## LiSr4B3N6 (Im-3m, #229), (100) surface plane, terminated by a half layer of Sr, with N beneath
r²SCAN results
remark: The ionisation energy lies outside the usual range, so it may be wrong
γ_surf: 1.18 J/m^2